DFT results

When Cu at the coincidence interface of Ir(111) with TiN(001) (most stable site, one solute atom per 1.02 nm², matched at 16:11 surface cells, rotated by 4.3°, TiN strained by 3.6% and 0.3%) is calculated with r²SCAN (remark: an idealized interface, with no sites tried inside the TiN), the nearest Ir neighbor distance of the Cu solute is 2.64 Å, the nearest Ti neighbor distance of the Cu solute is 2.76 Å, the nearest N neighbor distance of the Cu solute is 2.82 Å, the Q_Bader(Cu solute) is 0.26 e, the on-site moment of the Cu solute by Hirshfeld population analysis is 0.00 Bohr magnetons and the V_Voronoi of the Cu solute is 14.7 Å^3.